Calculated properties

r²SCAN gives chalcopyrite cadmium germanium arsenide (elements: metals) a minimum site-exchange energy of two unlike atoms of 1.29 eV.

r²SCAN predicts that Pd2Ga (space group Pnma) has a minimum site-exchange energy of two unlike atoms of 1.88 eV.

r²SCAN gives monoclinic As1 Ge2 Hg2 P3 (space group C2) a minimum site-exchange energy of two unlike atoms of 1.20 eV.

r2SCAN+rVV10 predicts that CdIn4As4Se (space group R3m) has a minimum site-exchange energy of two unlike atoms of 0.24 eV.

r²SCAN gives orthorhombic Y3 Zn8 (space group Immm) (remark: another defect is cheaper) a minimum site-exchange energy of two unlike atoms of 2.38 eV.

r²SCAN gives rhombohedral Na1 O2 Sm1 (space group R3̄m) (elements: metals) a minimum site-exchange energy of two unlike atoms of 0.51 eV.

r²SCAN gives MnFe3Ni6 (space group P21/m) a minimum site-exchange energy of two unlike atoms of 0.05 eV.

r²SCAN predicts that rhombohedral Sc2 Sn1 Te4 (space group R3̄m) (elements: metals) has a minimum site-exchange energy of two unlike atoms of 0.20 eV.